First-principles data

Ti3Mo5CN7 in Cm, monoclinic | PET-OMAD-S (machine-learned potential) | cell volume per atom: 9.8 Å³ per atom
HgTiNSb in P3m1, at 8 GPa | PBE | cell volume per atom: 20.7 Å³ per atom
ordered Ge0.5Si0.5O2 in C2/m, monoclinic | PET-MAD-S 1.6 (machine-learned potential) | cell volume per atom: 9.4 Å³ per atom
ordered CdS0.5Se0.5 in P3m1, trigonal, under biaxial strain of +1% in the (0001) plane | PET-OMat-S+D3(BJ) (machine-learned potential) | cell volume per atom: 27.2 Å³ per atom